Within r²SCAN+rVV10, BiSe2(100) on Ge(100) is found to have a shortest interatomic distance across the interface of 2.48 Å and an interface dipole potential of 0.266 eV.